First-principles data

RhY3 in No. 62 by DFT (r2SCAN) => volume scaling exponent of the magnetic moment 0.78, hydrostatic bulk modulus 57.2 GPa
TiHfCAs in No. 164 by DFT (r2SCAN) => Hf 5d partial density of states at the Fermi level per eV per Hf atom 0.69, Ti 3d partial density of states at the Fermi level per eV per Ti atom 1.18, C 2p partial density of states at the Fermi level per eV per C atom 0.11, As 4s partial density of states at the Fermi level per eV per As atom 0.011, As 4p partial density of states at the Fermi level per eV per As atom 0.33
Mg2Ni3Zn in R-3m by DFT (r2SCAN) => Ni 3d partial density of states at the Fermi level per eV per Ni atom 0.89, Zn 3d partial density of states at the Fermi level per eV per Zn atom 0.023
GaZnCsBr4 in No. 11 by r²SCAN+rVV10 => magnitude of CQ(Zn) 4.73 MHz, frequency of the uppermost Zn NQR line 1.33 MHz, principal component of the electric field gradient at the gallium site -1.92 ×10²¹ V/m², gallium electric field gradient (EFG) asymmetry parameter 0.96, magnitude of CQ(Ga) 7.95 MHz, frequency of the uppermost Ga NQR line 4.54 MHz
Ga2VBr8 in C2/m by r²SCAN+U+rVV10 shifted to the HSE06 gap => n∞ 1.90, high-frequency dielectric constant 3.60, RI at 589 nm 1.95, long-wavelength birefringence 0.093, 589 nm birefringence 0.108, νd 26
AlCrFe2 in No. 99 by DFT (r2SCAN) => principal component of the electric field gradient at the aluminum site 1.42 ×10²¹ V/m², aluminum electric field gradient (EFG) asymmetry parameter 0.00, magnitude of CQ(Al) 5.04 MHz, frequency of the uppermost Al NQR line 1.51 MHz
Co3Lu2Si5 in No. 15 by DFT (r2SCAN) => average Bader volume of Lu 13.3 Å3, average Bader volume of Co 13.8 Å3, average Bader volume of Si 14.5 Å3
WTaCa2N5 in No. 36 by DFT (r2SCAN) => bulk/shear modulus ratio 1.30, longitudinal wave speed cL 4.22 km/s, shear-wave speed cs 2.60 km/s, Debye sound velocity vD 2.87 km/s, Debye temperature 360 K, minimum lattice thermal conductivity 0.93 W m⁻¹ K⁻¹
Cs2RbIrO6 in Fm-3m by DFT (r2SCAN) => valence-band separation Ev1 − Ev2 0.00 eV
Fr2SeCl4 in No. 139 by r²SCAN+rVV10 => ab-plane effective electron mass 0.73 mₑ
SnY2As in No. 63, Mössbauer signal from 119Sn nuclei by r²SCAN+rVV10 => isomeric shift of Sn referred to CaSnO3 or SnO2 1.91 mm/s, QS(Sn) 1.49 mm/s, principal component of the electric field gradient at the tin site -17.0 ×10²¹ V/m², tin electric field gradient (EFG) asymmetry parameter 0.59
Pu4PI5 in No. 12 by r²SCAN+U => principal component of the electric field gradient at the phosphorus site 0.48 ×10²¹ V/m², phosphorus electric field gradient (EFG) asymmetry parameter 0.71